{"formula": "bare (1̄11) surface of monoclinic HfO₂", "case": "surface Hf atom (bonded to 6 O, and to O of the adsorbate; 1.3 Å below the adsorbate-free surface's top heavy atom) beside intact adsorbed CF3COOH, surface coverage 0.76 nm⁻²", "xc": "PBEsol ΔSCF on r²SCAN+rVV10 geometries", "remark": "its lab check passed, but had no case like this; at best metastable, as a reacted form is lower; a bond of the surface opens; less sure for a transition metal in a compound", "Hf 4f7/2 relative binding energy (substrate line set to zero) [eV]": 0.13}